First-principles data

TiSn3S2Se6, Te substituting for S (next to 2 Sn and 1 Ti) in a sheet, 25% Te; HLE17 (remark: doubtful); electron affinity (EA) 6.89 eV
monoclinic Al$_4$Cu$_2$Ir$_2$Ru in C2, monoclinic, cobalt replacing ruthenium, 1 in 4; r²SCAN; lattice parameter a 5.695 Å; b-axis length 5.695 Å; c lattice constant 9.118 Å; mean dopant-site bond length (CN = 8) 2.417 Å; change in cell volume per atom -0.947 %
β-Co$_2$P$_2$O$_7$; PBEsol+DMFT; largest long-lived d-shell local moment in the paramagnetic state 2.920 μB; largest instantaneous d-shell magnetic moment 2.934 μB
tetragonal PdV in P4/nmm, tetragonal, (100) surface, 18.3 Å film; HSE06 (remark: doubtful: it includes the strain energy of another functional's geometry); surface formation energy 2.01 J m⁻²
trigonal AlBaLiF$_6$ in P312, trigonal, neutral neon interstitial, 27-atom cell, from the pure elements; PBEsol; energy of formation 0.58 eV
tetragonal Pt$_8$V in I4/mmm, tetragonal, (110) surface, 11.7 Å film; HSEsol; calculated band-gap energy 0.00 eV
tetragonal InAuRh$_2$ in P4/mmm, tetragonal, gallium replacing gold, 12.5% Ga; r²SCAN; lattice parameter a 4.426 Å; c lattice constant 3.257 Å; mean dopant-site bond length (CN = 8) 2.632 Å; change in cell volume per atom -0.675 %
trigonal TiZrSe$_2$Te$_2$ in P3m1, trigonal, neutral tellurium vacancy (next to 3 Zr), 24-atom cell; r2SCAN+D3(BJ); average DOS within approximately ±0.4 eV of the Fermi level 0.519 states/eV per atom
LaRh2GaGe in I4mm, Si substituting for Ga, 1 in 5; HSE06; average DOS within approximately ±0.4 eV of the Fermi level 0.365 states/eV per atom
1T-NbS$_2$, lithium replacing niobium, 1 in 9; HSE06+D3(BJ); average DOS within approximately ±0.4 eV of the Fermi level 0.316 states/eV per atom
Ca2Pd4SnGe3 in C222, Ga substituting for Ge (4-fold site), 1 in 9; PET-OMat-S (machine-learned potential); substitution energy E$_{sub}$ -0.26 eV
BiSO in I4/mmm, (100) surface, 7.8 Å film; r2SCAN+D3(BJ)-ATM; ionization potential (IP) 4.72 eV
orthorhombic Cu$_2$RbI$_3$ in Pnma, orthorhombic; PBEsol; volume 32.9 A^3/atom
orthorhombic Pt$_4$Ru$_4$Mo$_4$WTa$_3$ in Immm, orthorhombic; r2SCAN+SOC (remark: doubtful: it includes the strain energy of another functional's geometry); formation energy referenced to the Pmmm phases of WMoRuPt and TaMoRuPt -4.702 meV/atom
monoclinic AlNa$_2$F$_5$ in C2/m, monoclinic; HSE06; volume 12.4 A^3/atom
orthorhombic In$_5$TaTi$_6$ in Cmmm, orthorhombic, (010) surface, 13.1 Å film; r²SCAN; ⟨d$_{NN}$⟩ 2.856 Å; slab thickness between the outermost nuclei 11.28 Å; shortest interatomic distance 2.713 Å
trigonal Al$_2$Cu$_3$Ag in P3m1, trigonal, (11$\bar{2}$0) surface, 6.9 Å film; EAM (force field); surface formation energy 1.38 J m⁻²
rhombohedral Ga$_7$N$_3$As$_4$ in R3, rhombohedral; PBEsol; heat of formation -0.26 eV/atom
Sb4As2Te3Se in Cm; r2SCAN+D3(BJ); calculated band-gap energy 0.00 eV
rhombohedral MnPbNa$_2$Cl$_6$ in R3, rhombohedral; r2SCAN+rVV10; largest local magnetic moment (spin contribution) 4.557 μB
monoclinic SrH$_2$PbO$_2$Br$_2$ in Cm, monoclinic, (010) surface, 6.0 Å film; TM; calculated band-gap energy 3.29 eV
orthorhombic Nb$_2$Ti in Cmcm, orthorhombic, (001) surface, 4.7 Å film; r²SCAN; ⟨d$_{NN}$⟩ 2.689 Å; slab thickness between the outermost nuclei 2.248 Å; shortest interatomic distance 2.672 Å
monoclinic BaSiSe$_3$ in C2/m, monoclinic, (001) surface, 21.3 Å film; r²SCAN; ionization potential (IP) 5.12 eV
triclinic Sn$_2$Au$_3$AgS$_4$Te$_2$ in P1, triclinic; PBEsol; mean Au–neighbor distance (4 nearest neighbors) 2.628 Å
hexagonal ZrO in P$\bar{6}$2m, hexagonal, platinum replacing zirconium (6-fold site), 1 in 27; HISS; average DOS within approximately ±0.4 eV of the Fermi level 0.142 states/eV per atom
Ca3Zn in Cmcm, Hf substituting for Ca (6-fold site), 1 in 18; HSE06; average DOS within approximately ±0.4 eV of the Fermi level 0.803 states/eV per atom
orthorhombic Ba$_5$SbP$_2$ in Fmmm, orthorhombic, neutral barium vacancy (4-fold site), 32-atom cell, from the pure elements; HSE06 (remark: doubtful: it includes the strain energy of another functional's geometry); energy of formation 0.50 eV
B11 AuTi in P4/nmm, tetragonal; LDA; average DOS within approximately ±0.4 eV of the Fermi level 0.612 states/eV per atom
trigonal GeI$_2$ in P$\bar{3}$m1, trigonal, free-standing 2D crystal, 4 layers; WC; calculated lowest direct bandgap 1.974 eV
Si6Ge5C in P31m; r²SCAN; Hill-averaged shear modulus G$_H$ 73.91 GPa; Young's modulus (Voigt–Reuss–Hill average) 177.0 GPa; formation energy referenced to the P63mc phases of SiC and SiGe 120.8 meV/atom; Poisson's ratio (Hill) 0.197; Vickers hardness H$_V$ from an empirical formula 11.16 GPa; speed of sound (longitudinal, polycrystalline) 7.029 km/s
Pd8Au2Te in C2/m, (100) surface, 20.6 Å film; r²SCAN; ⟨d$_{NN}$⟩ 2.731 Å; slab thickness between the outermost nuclei 19.86 Å; shortest interatomic distance 2.643 Å
PtSe$_4$, iridium replacing platinum in a sheet, 1 in 4; HSE06; calculated largest energy gap near the Fermi level 0.211 eV; calculated HOMO-LUMO energy gap ΔE$_{HL}$ 0.000 eV